First-principles data

CrB-type manganese monoboride (001), 17.6 Å thin film by DFT (LDA) → theoretical E$_{g}$ 0.00 eV [observed: bulk MnB (Pnma): band gap = 0 eV (a metal, no gap)]
SnGeSe2 [P21/c], sheet, 2 layers by r2SCAN+rVV10 → theoretical E$_{g}$ 1.34 eV
rhenium ditelluride [Pa$\bar{3}$, No. 205] by vdW-DF2 → theoretical E$_{g}$ 0.00 eV
NiPS [P21/c], (100) surface, 11.0 Å film by HISS → theoretical E$_{g}$ 0.00 eV